DFT results

GeSe2O6 in P21/c, no. 14, on the lattice of TiSe2O6 by PBE -> mean nearest-neighbour distance 1.762 Å, average Ge-site bond length (6 nearest neighbors) 1.954 Å
ordered In0.5Ga0.5Te, 2D sheet by r2SCAN -> mean nearest-neighbour distance 2.693 Å, thickness between the outermost atoms 5.275 Å, cell parameter a 4.204 Å, average Te-site bond length (3 nearest neighbors) 2.769 Å
ordered Cd0.75Zn0.25Se in P21, no. 4, +1.5% uniaxial strain along [001], other dimensions held by r2SCAN -> mean nearest-neighbour distance 2.567 Å, min. Se–1NN distance 2.467 Å, distance from Se to its farthest first-shell neighbor 2.695 Å
Zr2AgCu3 in P3m1, no. 156, on the lattice of Ti2AgCu3 by r2SCAN -> mean nearest-neighbour distance 2.607 Å, average Zr-site bond length (12 nearest neighbors) 2.783 Å
BaCrSb2 in I4/mmm, +1.5% uniaxial strain along [001], other dimensions held by PBE -> mean nearest-neighbour distance 3.054 Å, min. Sb–1NN distance 2.759 Å, distance from Sb to its farthest first-shell neighbor 3.118 Å
WTi2VSi4 in Pmm2, no. 25, -2.25% biaxial strain in the (001) plane, other dimensions held by PBE -> mean nearest-neighbour distance 2.524 Å, min. Si–1NN distance 2.480 Å, distance from Si to its farthest first-shell neighbor 3.053 Å
corundum V2O3 in R-3c, -3% biaxial strain in the (10-10) plane, other dimensions held by PBEsol -> mean nearest-neighbour distance 1.901 Å, min. V–1NN distance 1.901 Å, distance from V to its farthest first-shell neighbor 1.988 Å
AuSb2GaTe5 in P-3m1, no. 164, +4.5% shear strain between [0001] and [1-100] by rVV10 -> mean nearest-neighbour distance 2.985 Å, min. Te–1NN distance 2.898 Å, distance from Te to its farthest first-shell neighbor 3.233 Å
TiGeSiN4 in Cm, no. 8, on the lattice of SnGeSiN4 by PBEsol -> mean nearest-neighbour distance 1.884 Å, average Ti-site bond length (6 nearest neighbors) 2.073 Å
L12 Ni3Fe in Pm-3m, +2.4% biaxial strain in the (001) plane, other dimensions held by PBEsol -> mean nearest-neighbour distance 2.495 Å, min. Fe–1NN distance 2.495 Å, distance from Fe to its farthest first-shell neighbor 2.525 Å
ordered Hg0.25Cd0.75S0.5Se0.5 in P3m1, no. 156, on the lattice of HgZn3S2Se2 by PBEsol -> mean nearest-neighbour distance 2.423 Å, average Cd-site bond length (4 nearest neighbors) 2.448 Å
Cs6NiCdO2 in P-6m2, no. 187, -1.5% biaxial strain in the (10-10) plane, other dimensions held by PBE -> mean nearest-neighbour distance 3.101 Å, min. Cs–1NN distance 2.827 Å, distance from Cs to its farthest first-shell neighbor 2.859 Å
TiC in Fm-3m, on the lattice of HfC by PBE -> mean nearest-neighbour distance 2.323 Å, average Ti-site bond length (6 nearest neighbors) 2.323 Å
YAlGa2N4 in Cm, no. 8, on the lattice of YScGa2N4 by PBE -> mean nearest-neighbour distance 2.102 Å, average Al-site bond length (6 nearest neighbors) 2.189 Å
AuCuSn2 in P-3m1, no. 164, -3.6% uniaxial strain along [0001], other dimensions held by PBEsol -> mean nearest-neighbour distance 2.611 Å, min. Sn–1NN distance 2.701 Å, distance from Sn to its farthest first-shell neighbor 2.802 Å
ordered SnGe0.5Si1.5N4 in Pm, no. 6, +2.4% uniaxial strain along [001], other dimensions held by r2SCAN -> mean nearest-neighbour distance 1.817 Å, min. N–1NN distance 1.745 Å, distance from N to its farthest first-shell neighbor 2.028 Å
tetragonal SrHfO3 in I4/mcm, no. 140, +2.25% uniaxial strain along [100], other dimensions held by PBE -> mean nearest-neighbour distance 2.206 Å, min. Sr–1NN distance 2.665 Å, distance from Sr to its farthest first-shell neighbor 2.954 Å
Hf3WO8 in P-4m2 by PBEsol (remark: doubtful) -> mean nearest-neighbour distance 2.091 Å, average W-site bond length (4 nearest neighbors) 2.058 Å
PbSrZr2O6 in Amm2, no. 38, on the lattice of BaSrZr2O6 by PBE -> mean nearest-neighbour distance 2.141 Å, average Pb-site bond length (12 nearest neighbors) 3.011 Å
Nb5C2N3 in Immm, no. 71, +2.4% biaxial strain in the (001) plane, other dimensions held by PBE -> mean nearest-neighbour distance 2.229 Å, min. N–1NN distance 2.251 Å, distance from N to its farthest first-shell neighbor 2.319 Å
ordered W0.25Mo0.75N in C2/m, no. 12, +3% uniaxial strain along [010], other dimensions held by r2SCAN -> mean nearest-neighbour distance 2.174 Å, min. N–1NN distance 2.161 Å, distance from N to its farthest first-shell neighbor 2.240 Å
Ta2O5 in Pmmn, no. 59 by PBEsol (remark: doubtful) -> mean nearest-neighbour distance 1.914 Å, min. Ta–1NN distance 1.881 Å
Mn6CuAl in P4/mmm, no. 123, on the lattice of Ni6CuAl by PBEsol (remark: doubtful) -> mean nearest-neighbour distance 2.445 Å, average Mn-site bond length (12 nearest neighbors) 2.477 Å
PbSn2C3 in P3m1, -3% uniaxial strain along [0001], other dimensions held by PBEsol -> mean nearest-neighbour distance 2.158 Å, min. Pb–1NN distance 2.216 Å, distance from Pb to its farthest first-shell neighbor 2.241 Å
ZrSSe, sheet, +3% biaxial strain in its plane by r2SCAN -> mean nearest-neighbour distance 2.637 Å, thickness between the outermost atoms 2.889 Å, min. Zr–1NN distance 2.593 Å, distance from Zr to its farthest first-shell neighbor 2.725 Å
Zn3Bi in I4/mmm, on the lattice of Zn3Sn by r2SCAN -> mean nearest-neighbour distance 2.918 Å, average Bi-site bond length (12 nearest neighbors) 2.923 Å
CoNiSi2 in Pmn21, no. 31, +1.12% shear strain between [001] and [010] by LDA -> mean nearest-neighbour distance 2.238 Å, min. Co–1NN distance 2.241 Å, distance from Co to its farthest first-shell neighbor 2.694 Å
Hg3P2 in Pn-3m, on the lattice of Hg3As2 by PBE -> mean nearest-neighbour distance 2.849 Å, average P-site bond length (6 nearest neighbors) 2.849 Å
W2Mo in P-3m1, no. 164, +3% biaxial strain in the (0001) plane, other dimensions held by PBEsol -> mean nearest-neighbour distance 2.726 Å, min. W–1NN distance 2.726 Å, distance from W to its farthest first-shell neighbor 2.803 Å
CuTe, 2D sheet, +0.5% biaxial strain in its plane by PBEsol -> mean nearest-neighbour distance 2.578 Å, thickness between the outermost atoms 3.796 Å, min. Cu–1NN distance 2.578 Å, distance from Cu to its farthest first-shell neighbor 2.685 Å
ordered GeAs0.5P0.5, 2D sheet, +1.5% biaxial strain in its plane by PBE -> mean nearest-neighbour distance 2.429 Å, thickness between the outermost atoms 4.978 Å, min. As–1NN distance 2.482 Å, distance from As to its farthest first-shell neighbor 2.523 Å
MnSiN2 in Pna21, no. 33, +1.5% shear strain between [100] and [001] by PBE -> mean nearest-neighbour distance 1.835 Å, min. Mn–1NN distance 2.077 Å, distance from Mn to its farthest first-shell neighbor 2.115 Å